Computed values

Formula  Space group  Method  Result
Y₃Mg₃AuAl₂  P6̄2m  r²SCAN  elastic constant (C11) 111 GPa; elastic constant (C12) 33.3 GPa; elastic constant (C13) 51.4 GPa; elastic constant (C33) 95.9 GPa; elastic constant (C44) 61.6 GPa
NiIr₂O₆  P321  r2SCAN+U  elastic constant (C11) 391 GPa; elastic constant (C12) 175 GPa; elastic constant (C13) 191 GPa; elastic constant (C33) 281 GPa; elastic constant (C44) 171 GPa; elastic constant (C14) 2.1 GPa